When AlWO4 (Pmmm, #47) is calculated with PBEsol, the calculated band-gap energy is 0.00 eV.
We ran WC on AlTl2MgCa (I-4m2, #119) (remark: doubtful: it includes the strain energy of another functional's geometry) and found that its formation energy is -0.17 eV per atom.
When SnGa2Cu3 (Amm2, #38) is calculated with RPA@r²SCAN, the formation energy is 0.05 eV per atom.
When GaCs2H4F (P4/mmm, #123) is calculated with PBEsol, the lowest zone-center optical phonon frequency (negative if imaginary) is 49.81 cm-1, the strong-absorption edge at α = 10 × 10⁴ cm⁻¹ is 3.637 eV, the reflectance at 589 nm is 10.58 %, the index of refraction at 589 nm is 1.964, the 589 nm extinction coefficient is 0.020 and the index of refraction at 193 nm is 1.805.
We ran r2SCAN on WRu2Al8 (C2/m) and found that its calculated band-gap energy is 0.00 eV.
We ran PBEsol on Cd2Be4Se3Te3 (P3m1) (+2.4% biaxial strain in the (0001) plane) and found that its mean atomic volume is 23.8 Å3/atom.
We ran SCAN+rVV10 on Al3Ga5N4P4 (R3m, #160) (remark: doubtful: it includes the strain energy of another functional's geometry) and found that its formation energy is -0.47 eV per atom.
We ran r2SCAN on IrNi5 (P-62m) (at 16 GPa) and found that its calculated band-gap energy is 0.00 eV.
We ran SevenNet-0 (machine-learned potential) on Al4Pt2Ru (C2/m, #12) (remark: without LO-TO splitting) and found that its top zone-centre optical mode is 329 cm-1.
We ran r2SCAN on Sn5ZrN8 (R-3m, #166) (remark: doubtful) and found that its hole eff. mass (directional harmonic avg.) is 1.235 m_0.
When Sn2Ca3O7 (I4/mmm, #139) (on the lattice of Ca3V2O7) is calculated with HSE06, the calculated band-gap energy is 6.17 eV.
We ran PBEsol on MnCuCo4Sn2 (P4/mmm) and found that its magnetic moment per atom is 0.67 μB per atom.
When Pb4Zr3TiO12 (P4/mmm) (at 2 GPa) is calculated with AM05, the electron band mass is 0.78 m_0.
We ran PET-OMat-S (machine-learned potential) on Co5Pt2Fe2Mn (P4mm, #99) and found that its elastic stiffness constant C44 is 122.9 GPa, its VRH Poisson's ratio is 0.310, its vL (polycrystal) is 4.957 km/s, its shear sound speed (polycrystalline) is 2.601 km/s and its Debye temperature from elastic constants is 375.6 K.
We ran PBEsol on ZnCrTa2 (P4/mmm, #123) and found that its Debye temperature from elastic constants is 307.7 K.
In experiments on unstrained Bi2S3 (Pnma), the band gap is 1.3 eV (direct). We ran rev-vdW-DF2 on bismuthinite (Bi2S3) (Pnma) (-3% uniaxial strain along [001]) and found that its calculated band-gap energy is 1.18 eV.
We ran r²SCAN+D3(BJ) on inverse trirutile V2WO6 (+1.5% uniaxial strain along [100]) and found that its magnetic moment per atom is 0.44 μB per atom.
We ran PBEsol on Ag3Sn5 (Pmmm) and found that its GH is 12.66 GPa, its aggregate Young's modulus Y (VRH) is 35.79 GPa, its VRH Poisson's ratio is 0.413, its vL (polycrystal) is 3.181 km/s, its shear sound speed (polycrystalline) is 1.222 km/s and its Debye temperature from elastic constants is 146.3 K.
When Fr5BrClI3 (P1, #1) (Cm order with 37% unlike pairs) is calculated with PET-MAD-S 1.6 (machine-learned potential), the mean atomic volume is 55.2 Å3/atom.
When PdNiCo6 (Pm, #6) (Pm order with 56% unlike pairs) is calculated with PBEsol, the calculated band-gap energy is 0.00 eV.
We ran MACE-MPA-0 (machine-learned potential) on NiSc3 (Cmcm, #63) (remark: without LO-TO splitting) and found that its top zone-centre optical mode is 196 cm-1.
When U2NBiTe2 (P-4m2) is calculated with PBEsol, the magnetic moment per atom is 0.80 μB per atom.
When NbTa3C2 (C2/m) is calculated with r2SCAN, the near-Fermi-level density of states (DOS, window half-width ≈ 0.4 eV) is 0.276 states/eV per atom.
When VNb3As4Te4 (C2, #5) (at 8 GPa) is calculated with PBEsol+DMFT, the calculated band-gap energy is 0.00 eV.
We ran LDA on Xe (Im-3m) and found that its mean atomic volume is 51.3 Å3/atom.
We ran MACE-MPA-0 (machine-learned potential) on Zn4Pd5Ta (P4/mmm, #123) and found that its GH is 56.38 GPa, its aggregate Young's modulus Y (VRH) is 149.7 GPa, its elastic stiffness constant C11 is 222.0 GPa, its elastic stiffness constant C12 is 99.43 GPa, its elastic stiffness constant C13 is 122.2 GPa and its elastic stiffness constant C33 is 171.8 GPa.
We ran evGW@r²SCAN on K3SF (Pm-3m, #221) and found that its strong-absorption edge at α = 10 × 10⁴ cm⁻¹ is 5.934 eV, its reflectance at 589 nm is 6.078 %, its index of refraction at 589 nm is 1.654, its 589 nm extinction coefficient is 0.000, its index of refraction at 193 nm is 2.090 and its 193 nm extinction coefficient is 0.240.
When In2MgS3 (P-3m1, #164) is calculated with r2SCAN, the elastic stiffness constant C33 is 110.0 GPa, the elastic stiffness constant C44 is 27.32 GPa, the VRH Poisson's ratio is 0.319, the vL (polycrystal) is 4.766 km/s, the shear sound speed (polycrystalline) is 2.458 km/s and the Debye temperature from elastic constants is 297.3 K.
When AlNaS2 (P-3m1, #164) is calculated with RPA@r²SCAN (remark: doubtful: it includes the strain energy of another functional's geometry), the formation energy is -1.54 eV per atom.
We ran HSE06 on CsRbO2 (C2) (C2 order with 62% unlike pairs) and found that its formation energy is -0.99 eV per atom.
When Ga6Hg2CdHf3 (C2/m, #12) (at 6 GPa) is calculated with r2SCAN, the mean atomic volume is 17.2 Å3/atom.
We ran r2SCAN on AuMgRbTe2 (I-4m2, #119) (remark: doubtful) and found that its hole eff. mass (directional harmonic avg.) is 0.778 m_0.